Simulation summary

## MgCd2ZnS4 (space group I-42m), (102) surface
r²SCAN+rVV10 results
IP: 6.43 eV

## rhombohedral Sr3Sb2O8(11-23) (space group R-3m)
r2SCAN results
IP: 6.17 eV

## gamma-Mg2GeO4(100)
r²SCAN+U+rVV10 results
IP: 7.68 eV

## orthorhombic InSbSe(001) (space group Pnma)
r²SCAN+rVV10 results
IP: 5.63 eV

## monoclinic Gd2GeO5(100) (space group P21/c)
r2SCAN results
IP: 5.93 eV

## monoclinic Ag2HgGeS4(010) (space group Pc)
r²SCAN+rVV10 results
IP: 5.94 eV

## rhombohedral Y2(SO4)3(01-12) (space group R-3c)
r2SCAN results
IP: 8.10 eV

## orthorhombic LiCN(011) (space group Pnma)
r2SCAN results
IP: 7.56 eV

## rhombohedral MgZrO3(0001) (space group R-3)
r2SCAN results
IP: 6.14 eV

## tetragonal CuAlSnSe4(100) (space group I-4)
r²SCAN+rVV10 results
IP: 5.68 eV

## monoclinic BaZnB2O5(001) (space group C2)
r2SCAN results
IP: 4.31 eV

## Ra4Zr3O10 (space group I4/mmm), (001) surface
r2SCAN results
IP: 3.69 eV

## 2H-AgCoO2(10-10) (space group P63/mmc), spin-paired calculation
r²SCAN+U+rVV10 results
IP: 5.26 eV

## scheelite-type BaMoO4(001) (space group I41/a)
r2SCAN results
IP: 7.14 eV

## monoclinic Hg2Cd2ZnTe5(100) (space group C2)
r²SCAN+rVV10 results
IP: 5.16 eV

## tetragonal LiCd2InS4(102) (space group I-42m)
r2SCAN results
IP: 6.12 eV

## β-NaGaO2(100)
r2SCAN results
IP: 5.14 eV

## tetragonal MgGeAs2(110) (space group I-42d)
r2SCAN results
IP: 5.43 eV

## monoclinic CuBSeS(010) (space group Cc)
r2SCAN results
IP: 5.35 eV

## tetragonal In2TeO6(110) (space group P42/mnm)
r2SCAN results
IP: 7.48 eV

## orthorhombic BaV2O6(001) (space group C222)
r²SCAN+rVV10 results
IP: 5.52 eV

## tetragonal BiScO4(100) (space group I41md)
r2SCAN results
IP: 7.43 eV

## orthorhombic Sm2GeB2O8(100) (space group Pbcn)
r2SCAN results
remark: 4f levels left out
IP: 6.96 eV

## tetragonal MgAs2O4(110) (space group P42/mbc)
r2SCAN results
IP: 6.17 eV

## cubic Hg27OS26(110) (space group F-43m)
r2SCAN results
IP: 5.77 eV

## orthorhombic NaGaSiO4(010) (space group Pna21)
r2SCAN results
IP: 6.52 eV

## rhombohedral LaFeO3(10-14)
r²SCAN+U results
IP: 5.78 eV

## wolframite-type MgWO4(100) (space group P2/c)
r²SCAN+rVV10 results
IP: 5.70 eV

## Mg4VO5 (space group I4/m), (310) surface
r²SCAN+rVV10 results
IP: 1.89 eV

## GaGeSe (space group R-3m), (0001) surface
r²SCAN+rVV10 results
IP: 5.16 eV

## rhombohedral RbCeTe2(10-14) (space group R-3m)
r²SCAN+rVV10 results
IP: 3.99 eV

## pyroxene NaMnGe2O6(110)
r²SCAN+U results
IP: 6.22 eV